tetragonal CoIn₃ [P4₂/mnm], +0.75% equibiaxial strain in (001) / DFT (PBEsol) / near-Fermi-level density of states (DOS, window half-width ≈ 0.4 eV): 0.440 states/eV per atom / elastic strain energy: 1.088 meV/atom / mean in-plane stress (negative in compression): 1.117 GPa
Mo3NbS4Se4 [P3m1] / r2SCAN+rVV10 / near-Fermi-level density of states (DOS, window half-width ≈ 0.4 eV): 0.186 states/eV per atom
orthorhombic RuIr₂NbO₈ [Cmm2] / LAK / near-Fermi-level density of states (DOS, window half-width ≈ 0.4 eV): 0.397 states/eV per atom
CrTiCN [Pmmm], +3% shear strain between [010] and [001] / DFT (PBEsol) / near-Fermi-level density of states (DOS, window half-width ≈ 0.4 eV): 0.245 states/eV per atom / maximum local spin moment: 2.048 μB / elastic strain energy: 4.763 meV/atom / stress in shear: 5.561 GPa
Ru3IrO8 [Cmmm], +2% biaxial strain in the (010) plane, other dimensions held / DFT (PBEsol) / near-Fermi-level density of states (DOS, window half-width ≈ 0.4 eV): 0.586 states/eV per atom
monoclinic InAgO [C2/m] / DFT (PBEsol) / near-Fermi-level density of states (DOS, window half-width ≈ 0.4 eV): 0.117 states/eV per atom
cubic SrZn₁₃ [Fm3̄c], -1% equibiaxial strain in (001) / DFT (PBEsol) / near-Fermi-level density of states (DOS, window half-width ≈ 0.4 eV): 0.154 states/eV per atom / elastic strain energy: 2.454 meV/atom / mean in-plane stress (negative in compression): -2.114 GPa
monoclinic FeCd₁₃ [C2/m], -3% [010] uniaxial strain / DFT (PBEsol) / near-Fermi-level density of states (DOS, window half-width ≈ 0.4 eV): 0.399 states/eV per atom / spin polarization around the Fermi energy: -28.65 % / maximum local spin moment: 2.179 μB / stress along the uniaxial loading direction (positive for tension): -1.025 GPa
trigonal Pb₅Ge₂Si₅ [P3m1] / DFT-LDA / near-Fermi-level density of states (DOS, window half-width ≈ 0.4 eV): 0.337 states/eV per atom
Sn3ReS6Se2 [P3m1] / PBE+D3(BJ) / near-Fermi-level density of states (DOS, window half-width ≈ 0.4 eV): 0.275 states/eV per atom
Zn2AgBiO4 [Pmc21], +4.5% biaxial strain in the (001) plane / DFT (PBEsol) / near-Fermi-level density of states (DOS, window half-width ≈ 0.4 eV): 0.332 states/eV per atom / mean in-plane stress (negative in compression): 6.514 GPa
Ta2VC3 [C2/m], Immm order / DFT-LDA / near-Fermi-level density of states (DOS, window half-width ≈ 0.4 eV): 0.455 states/eV per atom
HfZrN2 [P-6m2], +3% biaxial strain in the (0001) plane / DFT (PBE) / near-Fermi-level density of states (DOS, window half-width ≈ 0.4 eV): 0.241 states/eV per atom / elastic strain energy: 37.33 meV/atom / mean in-plane stress (negative in compression): 16.11 GPa
trigonal Ga₂Al₄NSb₅ [P3m1] / DFT (PBEsol) / near-Fermi-level density of states (DOS, window half-width ≈ 0.4 eV): 0.163 states/eV per atom
cubic PdS₂ [Pa3̄], lattice parameters set to PdSe₂ values / rVV10 / near-Fermi-level density of states (DOS, window half-width ≈ 0.4 eV): 0.650 states/eV per atom / elastic tensor component C11: -2.32 GPa / elastic tensor component C12: 53.76 GPa / elastic tensor component C44: 24.69 GPa
tetragonal RhNi₅Al₆ [P4/mmm] / DFT (PBE) / near-Fermi-level density of states (DOS, window half-width ≈ 0.4 eV): 0.411 states/eV per atom
rhombohedral MoAl₅ [R3̄c] / DFT (PBE) / near-Fermi-level density of states (DOS, window half-width ≈ 0.4 eV): 0.255 states/eV per atom
HfTeSe [P-3m1], +1.5% shear strain between [1-100] and [11-20] / PBE+D3(BJ) / near-Fermi-level density of states (DOS, window half-width ≈ 0.4 eV): 0.236 states/eV per atom / elastic strain energy: 0.785 meV/atom / stress in shear: 0.627 GPa
rhombohedral VSn₃S₇Te [R3m] / DFT (PBE) / near-Fermi-level density of states (DOS, window half-width ≈ 0.4 eV): 0.469 states/eV per atom / spin polarization around the Fermi energy: 41.94 % / maximum local spin moment: 0.992 μB
PdAu [R-3m] / LAK (remark: doubtful) / near-Fermi-level density of states (DOS, window half-width ≈ 0.4 eV): 0.556 states/eV per atom
tetragonal Fe₄AsPCl₂ [P4mm], +3% equibiaxial strain in (001) / DFT-LDA / near-Fermi-level density of states (DOS, window half-width ≈ 0.4 eV): 0.794 states/eV per atom / spin polarization around the Fermi energy: -19.08 % / maximum local spin moment: 2.208 μB
orthorhombic Cu2GeSe3 [Imm2] / PW91 / near-Fermi-level density of states (DOS, window half-width ≈ 0.4 eV): 0.188 states/eV per atom
trigonal TaSi₃C₄ [P3m1], +3% [112̄0] uniaxial strain / WC / near-Fermi-level density of states (DOS, window half-width ≈ 0.4 eV): 0.153 states/eV per atom
orthorhombic Mo₃VS₈ [Pmm2], +1% equibiaxial strain in (010) / r2SCAN meta-GGA / near-Fermi-level density of states (DOS, window half-width ≈ 0.4 eV): 0.227 states/eV per atom